Compound	Space group	System	Functional	Remark	Result
indium gallium zinc oxide (InGaZnO4)	P2/m, monoclinic	point defect F_i, Ga and Zn ordered in rows, charge 0, spin 1/2, about Cs symmetry, nucleus: In with 6 O at 2.16 to 2.25 Å, 5.15 Å from the atom with the most spin	DD-PBE0 on HSE06 geometries	the isotropic part lacks core polarization	isotropic ¹¹⁵In hyperfine coupling a -7.69 MHz; axial ¹¹⁵In hyperfine coupling b (A∥ = a + 2b) 0.08 MHz
CH3CO on the Ni/Si-terminated (111) surface of NiSi	-	-	RPBE//rev-vdW-DF2	the same calculation in rev-vdW-DF2 missed its lab check	formation energy (against CH4(g), H2O(g) and H2(g)) 1.94 eV
freestanding (-111)-oriented monoclinic HfO2 (P21/c) thin film with a thickness of 5 cation layers	-	bare slab, in-plane cell relaxed, areas from the unrelaxed cell	r2SCAN+rVV10	this method missed its lab check	change from the bulk in the spacing between cation layers 1 and 2 (counted from the surface, mean of both faces) 1.0 %; change from the bulk in the spacing between cation layers 2 and 3 (counted from the surface, mean of both faces) 0.8 %
O-precovered Ru(0001) (0.25 ML, hcp sites, 2×2)	-	adsorbed product of the step H2 → H* + H* (H2 dissociates at a bond to H), surface coverage 0.99 nm⁻²	r2SCAN on r2SCAN+rVV10 geometries	the product may have lower forms	work function with the adsorbate 5.26 eV
bare NiAl(110)	-	N atom (in N2; bonded to N) of reacted N2O (split into N2 (on Ni) and O (on Al and Ni)), coverage 1.08 per nm²	r2SCAN ΔSCF on r2SCAN+rVV10 geometries	not checked against measurements; other products may be lower	core-level N 1s binding-energy shift (relative to N bonded to N and O in gaseous N2O, after adding the adsorbate-free surface's work function) -8.47 eV; initial-state part of the N 1s shift (relative to N bonded to N and O in gaseous N2O, after adding the adsorbate-free surface's work function) -3.24 eV; final-state (screening) part of the N 1s shift (relative to N bonded to N and O in gaseous N2O, after adding the adsorbate-free surface's work function) -5.23 eV
scission of surface-bound CH2NH2 into surface-bound CH2 and NH2 on Mo(111)	-	-	rev-vdW-DF2	not checked against measurements	reaction energy (each species adsorbed separately) -0.76 eV
gas-phase dissociative electron attachment e⁻ + AlMe3(NCMe) → AlMe2(NCMe)⁻ + CH3	-	NCMe: acetonitrile	PBE0-D3(BJ)//ωB97X-D3(BJ)	not checked against measurements	thermochemical threshold energy at 0 K 2.56 eV
Si(SiH3)F2-SiH3 + ClO⁻ reaction in water (Si–Si bond oxidation, silicon cluster model)	-	stepwise oxidation mechanism, 3 additional explicit waters, etchant concentration 1 mol/L	PBE0-D3(BJ)/SMD//B3LYP-D4	this method missed its lab check	Gibbs energy of the reactant complex relative to the separated reactants (25 °C) 39.0 kJ/mol; Gibbs energy of the intermediate relative to the separated reactants (adduct, 25 °C) -8.1 kJ/mol; Gibbs energy of the second transition state relative to the separated reactants (Si-O forms, Si-Si breaks and O-Cl breaks, 25 °C) 5.4 kJ/mol; Gibbs energy of the product complex relative to the separated reactants (25 °C) -480.0 kJ/mol
single Ag adatom on freestanding single-layer h-BN with an B-centred tetravacancy (central B and its three neighbours removed)	-	-	HSE06+rVV10 on r2SCAN+rVV10 geometries	the same calculation in r2SCAN+rVV10 missed its lab check	binding energy (at its deepest site, against the free atom, positive if bound) 0.74 eV; energy relative to the free atom (at the transition state for passing through) -0.66 eV; energy relative to an adatom on the pristine sheet (at its deepest site) -0.56 eV; energy relative to an adatom on the pristine sheet (at the transition state for passing through) -0.48 eV
amorphous Al2O3 with 7.2 OH/nm²	-	reaction [C5H7O2]* + Mo(PhEt)2 → [C5H7O2]Mo(PhEt)* + PhEt (Mo(PhEt)2 = bis(ethylbenzene)molybdenum) at a full inhibitor layer of acetylacetone (enol) (bound by Hacac + OH* → C5H7O2* + H2O; 3.6 per nm²), less one molecule per cell,, lateral cell area 1.11 nm², under 10 Pa of gas	transition-state theory on r2SCAN+rVV10	not checked against measurements; a lower path may exist; crowded by its periodic images; from a constrained structure, not a true saddle; one patch of a glass that a learned potential made; the slab has a lower form; with estimated vibrations	Arrhenius activation energy of the reaction from the adsorbed state (250 °C) 2.97 eV; log10 of the prefactor of the reaction from the adsorbed state in s⁻¹ (250 °C) 12.2; log10 of the rate constant of the reaction from the adsorbed state in s⁻¹ (250 °C) -16.4
FeBr2(CO)4(g) dissociating to FeBr2(CO)3(g) and CO(g)	-	-	r2SCAN-D4//ωB97X-D3(BJ)	not checked against measurements; a ground state's spin is unsure	bond dissociation energy at 0 K 1.89 eV
V_Ga–H complex near the a-SiO2/a-InGaZnO4 interface	-	d_int = 2.6 Å (in a-InGaZnO4, from interface #1)	HSE	one site in one model; the defect moves or rebonds away from this site; includes a wider rearrangement of the stack; an unsure charge correction; not checked against measurements	binding energy (positive if bound) relative to interstitial H 6.0 Å into the amorphous InGaZnO4 (Fermi level at the VBM of amorphous InGaZnO4) -0.06 eV
Ru substituting for Al at the Σ3 (111)[1-10] symmetric tilt grain boundary in CsCl-type IrAl	-	substituting on the most open Al site, one solute atom per 0.62 nm²	r²SCAN	not checked against measurements	segregation energy from a substitutional site in bulk IrAl (negative if bound) -1.52 eV
SrSnO3 crystallized in a perovskite lattice	-	(001)-oriented film under +3% biaxial strain, Pnma phase, pseudocubic axes with a ≤ b	r2SCAN+rVV10	not checked against measurements	lattice constant a 4.159 Å; lattice constant b 4.159 Å; lattice constant c 3.954 Å; volume per formula unit 68.38 Å³; mean bond angle at the anions that join octahedra 158.1 degrees
the gas-phase dissociative electron attachment e⁻ + MoMeCl2 → MoMeCl⁻ + Cl	-	-	B2GP-PLYP-D3(BJ)//ωB97X-D3(BJ)	not checked against measurements	thermochemical threshold energy at 0 K 2.63 eV
amorphous 4:2:3 indium-gallium-zinc oxide	-	O atom (bonded to 2 In, 1 Ga and 1 Zn; 2.77 Å from the defect) at an O vacancy holding two H (charge +2; as one H on metal and a hydroxyl; the missing O was bonded to 3 In; nearest metals In at 2.0 Å, In at 2.2 Å, In at 2.2 Å, Ga at 3.0 Å and Zn at 3.1 Å)	HSE06 on r2SCAN geometries	such values missed their lab check; a learned potential made the glass	quadrupole coupling C_Q of ¹⁷O -2.70 MHz